PET-OMAD-S (machine-learned potential) predicts that La2NP (R-3m, No. 166) has a lowest optical phonon at the zone centre (negative if imaginary) of -67.04 cm⁻¹.

CHGNet 0.3.0+D3(BJ) (machine-learned potential) gives ordered Sn0.75Ge0.25O2 (C2/m, No. 12) (+1% (001) biaxial strain) a volume of 12 Å³ per atom.

r²SCAN predicts that RbKNiF4 (P4/mmm) has a net moment of 0.0 μB per atom.

MS2 gives SnNb3 (Pm-3m, No. 221) a density of states within about 0.2 eV of the Fermi level of 0.984 states/eV per atom.

PBEsol predicts that Al3P2Sb (P3m1) has a lattice constant a of 4.022 Å, a lattice constant c of 9.915 Å, a density of 3.163 g/cm³ and a mean distance to the nearest neighbour of 2.414 Å.

PBE predicts that 2H-GaCuO2 has an elastic constant C33 of 445.5 GPa, an elastic constant C44 of 29.72 GPa, a Poisson's ratio (Hill average) of 0.328, a longitudinal speed of sound in a polycrystal of 6.138 km/s, a transverse speed of sound in a polycrystal of 3.105 km/s and an elastic Debye temperature of 460.0 K.

SCAN gives SnPtLa (F-43m, No. 216) a density of states within about 0.2 eV of the Fermi level of 1.872 states/eV per atom and a mean Fermi velocity of 1.677 10⁵ m/s.

TPSS predicts that SnPb6AlZr10 (P-31m, No. 162) has a density of states within about 0.4 eV of the Fermi level of 0.616 states/eV per atom.

r²SCAN predicts that Ni6PtMn (P4/mmm, No. 123) has a density of states within about 0.2 eV of the Fermi level of 1.022 states/eV per atom, a spin polarisation near the Fermi level of -69.07 % and a largest spin moment on one atom of 3.700 μB.

MACE-MPA-0 (machine-learned potential) predicts that BiCuO2 (R-3m, No. 166) has a volume of 14 Å³ per atom.

PBE+D3(BJ) predicts that Pt3S2Se4 (C2/m, No. 12) (-2.4% (001) biaxial strain) has a longest distance from S to its first shell of neighbours of 2.393 Å and a strain normal to the (001) plane of 4.532 %.

PBEsol predicts that rock salt NaH has a mean electronic relative permittivity of 3.261.

PBEsol predicts that Cs4Si3S3 (Fmm2, No. 42) has a density of states within about 0.2 eV of the Fermi level of 0.261 states/eV per atom.

PBE predicts that HgRu3C (Pm-3m, No. 221) has an energy of formation of 0.4 eV per atom.

r²SCAN gives Al3AgLa (I4mm, No. 107) a volume of 21 Å³ per atom.

LDA predicts that PdCoFe2 (Cmcm, No. 63) has a density of states within about 0.2 eV of the Fermi level of 0.738 states/eV per atom, a spin polarisation near the Fermi level of -52.35 % and a largest spin moment on one atom of 2.641 μB.

r²SCAN predicts that NaCrO2 (C2/m) (+1.12% shear strain between [010] and [001]) has a largest spin moment on one atom of 2.828 μB, an energy relative to the unstrained cell of 0.277 meV/atom and a shear stress of 0.785 GPa.

SevenNet-0 (machine-learned potential) predicts that KNCO (R3m, No. 160) has an energy of formation of -1.1 eV per atom.

PET-OMat-S (machine-learned potential) predicts that NiPt4Mo2Si5 (Pm, No. 6) (uniaxial strain ε = +2% along [001]) has a volume of 15 Å³ per atom.

PBEsol predicts that Sn2ZrSiO8 (Cmm2, No. 35) has a mean electron mass of 0.34 electron masses.

PBEsol gives epsilon-SnAg3 (Pmmn, No. 59) ((001) plane strained biaxially by +1.6%, remaining dimensions unchanged) a mean distance to the nearest neighbour of 2.928 Å, a shortest distance from Ag to its first shell of neighbours of 2.921 Å and a longest distance from Ag to its first shell of neighbours of 3.023 Å.

Measurements on MgTe (β, wurtzite, P63mc) at ambient pressure find a band gap of 3.49 eV (direct). PBE+D3(BJ) predicts that wurtzite MgTe (P63mc) (at 4 GPa) has a calculated band gap of 3.0 eV.

LDA gives Ca2Cs3Cl7 (I4/mmm, No. 139) (remark: doubtful) a hole mass (harmonic mean over directions) of 2.268 m_e.

r²SCAN gives a 2D slab of GeBiInSe4 an electron affinity of 5.0 eV.

r²SCAN0 predicts that In4P2AsSb (R3m) has a calculated smallest direct gap of 0.450 eV.

SCAN predicts that Li5In3O4 (C2/m, No. 12) has a density of states within about 0.4 eV of the Fermi level of 0.184 states/eV per atom.

MACE-MPA-0 (machine-learned potential) predicts that CdPb6Se7 (R-3m, No. 166) (remark: without LO-TO splitting) has a top optical phonon of 175 cm⁻¹.

In the lab, InN (P63mc) shows a bulk modulus of 125 GPa (wurtzite, X-ray diffraction). LDA predicts that InN has a bulk modulus of 144 GPa.

r²SCAN+rVV10 predicts that Zn3GeO4 (R3m, No. 160) ((0001) plane strained biaxially by +1%, remaining dimensions unchanged) has a calculated smallest direct gap of 1.142 eV.

PET-OMat-S (machine-learned potential) predicts that CuCdO2 (P3m1, No. 156) has a volume of 14 Å³ per atom.

MACE-MPA-0 (machine-learned potential) gives CdHgO2 (P4/mmm) (+1.6% biaxial strain in the (001) plane) an energy relative to the unstrained cell of 1.849 meV/atom and a mean in-plane stress, positive in tension of 1.265 GPa.

PBEsol0 predicts that Cu2CsBr3 (Cmcm, No. 63) (using the CsCu2I3 cell parameters) has a calculated band gap of 3.6 eV.